Simulation summary

Crystal  Symmetry  Case  Theory  Remark  Result
α-cristobalite SiO2(101) with 4.9 single silanols per nm²  -  etch step (*O)3SiF + HF(g) → (*O)2SiF2 + *OH (HF breaking the Si-O back bond; biaxially strained by -2%), 1.57 nm² cell  r2SCAN+rVV10  this method missed its lab check on barriers; a lower path may exist  activation barrier (from the adsorbed state) 1.63 eV; transition-state energy (relative to the separated reactants) 0.94 eV; reverse barrier 0.84 eV
gas-phase dissociative ionization e⁻ + PMe2(NiPr2) → PMe(NiPr2) + CH3⁺ + 2 e⁻  -  -  ωB97M-V//ωB97X-D3(BJ)  not checked against measurements  thermochemical threshold energy at 0 K 12.79 eV
WC  P-6m2  Zn migration by the vacancy mechanism, on W's site, paired with a vacancy of W  optB86b-vdW on r2SCAN geometries  not checked against measurements; activation energies built on it missed their lab check  migration barrier (within the (001) plane) 3.22 eV; upper bound on the migration barrier (in all three dimensions) 4.16 eV; top of the highest hop in which the guest moves (above the lowest guest-vacancy pair) 1.17 eV
wurtzite AlN co-doped with Mg (8.33% of cation sites) and Hf (8.33% of cation sites)  -  biaxially strained (0%) (0001) film, single Al$_{40}$Mg$_{4}$Hf$_{4}$N$_{48}$ SQS, coherent polarization reversal through the layered hexagonal phase  r2SCAN+rVV10  not checked against measurements  switching barrier 323.4 meV per formula unit; energy of the reversed state relative to the start, with the dopants left in place 4.2 meV per formula unit; spontaneous polarization (half the charge switched along c) 124.3 μC/cm²
4H-SiC  P63mc  Al on Si's site next to Cl on C's site, 4H polytype, charge -2, on the C site with 4 Si at 1.88 to 1.90 Å and the Si site with 4 C at 1.88 to 1.89 Å, atom: Si with 3 C at 1.85 Å and 3 Si at 2.47 to 2.49 Å, 2.6 Å from the defect  r2SCAN ΔSCF  such values missed their lab check; the frozen core may make Si's shifts 10 to 20% too large  core-level Si 2p binding-energy shift (relative to the same site in the perfect crystal) -1.72 eV; core-level Si 2p binding-energy shift (relative to the mean over Si's sites in the perfect crystal) -1.70 eV; initial-state part of the Si 2p shift (relative to the same site in the perfect crystal) -1.31 eV; final-state (screening) part of the Si 2p shift (relative to the same site in the perfect crystal) -0.41 eV
α-Al2O3  R-3c  Co on Al's site, charge -1, spin 3/2, about C3 symmetry  DFT-HSE06  -  net spin on all the Al atoms 0.01 electrons; net spin on all the Co atoms 2.71 electrons; net spin on all the O atoms 0.28 electrons
Ga-Zn-O in the amorphous phase (Ga:Zn at. ratio 1:5)  -  O atom (neighbours Ga at 1.88 Å (which has 4 O), Zn at 1.93 Å (4 O), Zn at 2.09 Å (4 O), Zn at 2.10 Å (4 O); 1.54 Å from the defect) at an O vacancy (charge +2; the missing O was bonded to 1 Ga and 3 Zn; nearest metals Zn at 1.8 Å, Zn at 2.1 Å, Zn at 2.3 Å, Ga at 2.5 Å and Zn at 3.2 Å)  DFT-r2SCAN  such values missed their lab check; a learned potential made the glass  quadrupole coupling C_Q of ¹⁷O -3.09 MHz; field-gradient asymmetry η 0.29
reaction Mo(CH2CHCH2)Cp(CO)2* → Mo(CH2CCH2)Cp(CO)2* + H* on Mo(321) precovered with 1.8 (Cp) per nm²  -  A = 1.67 nm²  r2SCAN+rVV10//rev-vdW-DF2  the same calculation in rev-vdW-DF2 missed its lab check on clean surfaces' barriers; an adsorbate's ring lies on the surface, and has nearly left its metal; it may split as it lands  activation barrier from the adsorbed reactant 1.25 eV
clean Pt(111)  -  ordered monolayer of the alcohol C12H26O (R-OH → RO* + ½ H2, R = dodecyl), molecules packed at 5 per nm², 1 to a cell  rev-vdW-DF2  this kind of calculation missed its lab check; such changes were mostly too negative  change in work function on coating -1.34 eV
In-Ga-O in the amorphous phase (In:Ga at. ratio 1:5)  -  O atom (bonded to 1 In and 2 Ga; 3.46 Å from the defect) at an O vacancy (charge 0; the missing O was bonded to 3 Ga; nearest metals Ga at 1.4 Å, Ga at 1.7 Å, Ga at 2.1 Å, Ga at 3.1 Å and Ga at 3.6 Å)  DFT-r2SCAN  not checked against measurements; a learned potential made the glass; with the core hole its sign may differ  initial-state O 1s binding-energy shift (relative to its element's mean in the defect-free film) 0.02 eV; initial-state O 1s binding-energy shift (relative to the same atom without the defect) 0.14 eV
Co-decorated Σ9 [1$\bar{1}$0] (221) symmetrical tilt GB in CsCl-type RuAl (Co on Ru sites)  -  segregant areal density 3.75 nm^-2  r2SCAN + Landauer transport  this method missed its lab check on pure metals' clean boundaries; the functionals differ widely on the added resistance; what a magnetic solute adds depends strongly on the functional; the functionals differ on the solute's moment; may not be converged  specific resistance of one spin channel alone (spin up) 2.71 fΩ m²; specific resistance of one spin channel alone (spin down) 2.47 fΩ m²
amorphous phase of In$_{2}$O$_{3}$  -  reaction In-O + NH3 → In-NH2 + H-O of one molecule with one In-O bond, one typical site: 2.24 Å bond, attacked In with 6 O neighbors, leaving O with 4 In neighbors, angles to the bond 99°, 100° and 103°  r2SCAN on r2SCAN+rVV10 geometries  barely checked against measurements; a learned potential made the glass; other bonds change too; probably about 0.2 eV too low, to judge by coupled cluster on molecules; the search is unsure in glasses with a metal; the attacked bond doesn't fully break; includes a lasting rearrangement of the glass  transition-state energy (relative to the free gas and the empty glass) 3.19 eV
perovskite compound RbNbO$_{3}$  -  stress-free, space group Amm2, pseudocubic axes a ≤ b ≤ c, single domain at 0 K and fixed strain  r2SCAN+rVV10 with PBEsol's Born charges and ε∞  this method missed its lab check; the perovskite cell is probably only metastable; a very soft mode makes the permittivity uncertain along one axis; the soft mode is very sensitive to the pseudopotentials; the cell is polar, so this may be a frozen ferroelectric's response; one mode may be slightly unstable  lowest principal static permittivity 12.9; middle principal static permittivity 18.9; highest principal static permittivity 1200
a-In–Ga–Zn–O with cation ratio In:Ga:Zn = 4:1:1  -  O atom (bonded to 1 In and 2 Ga; 2.95 Å from the defect) at an O vacancy holding one H (charge +1; as H on metal; the missing O was bonded to 2 In, 1 Ga and 1 Zn; nearest metals Ga at 1.9 Å, In at 2.3 Å, Zn at 2.5 Å, In at 2.7 Å and In at 3.9 Å)  HSE06 on r2SCAN geometries  such values missed their lab check; a learned potential made the glass  quadrupole coupling C_Q of ¹⁷O 6.14 MHz
amorphous phase of MgSiO$_{3}$  -  one Ar atom, at one cell's bottleneck, in a ring of 3 Mg, 3 Si and 6 O atoms, centred 1.05 Å from the nearest atom of the undisturbed glass, closest contact Ar to Mg 2.29 Å  transition-state theory on r2SCAN+rVV10  not checked against measurements; a learned potential made the glass; bonds of the glass change; a lower path may be missing; uncertain by an order of magnitude or more; a real film may be far more permeable  log10 of the permeability in mol/(m s Pa) (that cell's, dilute gas, 25 °C) -79.4; log10 of the permeability in mol/(m s Pa) (that cell's, dilute gas, 200 °C) -55.4; log10 of the permeability in mol/(m s Pa) (that cell's, dilute gas, 400 °C) -43.2; log10 of the permeability in mol/(m s Pa) (that cell's, dilute gas, 900 °C) -30.9
aluminum nitride  -  substitutional Ir impurity at the Al site, charge +1, spin 1/2, about C1 symmetry, nucleus: N with 3 Al at 1.87 to 1.92 Å and 1 Ir at 1.99 Å, 1.99 Å from the atom with the most spin  r2SCAN on HSE06 geometries  in a test radical the isotropic part was over 25% off the all-electron value  isotropic ¹⁴N hyperfine coupling a 13.7 MHz; axial ¹⁴N hyperfine coupling b (A∥ = a + 2b) 6.69 MHz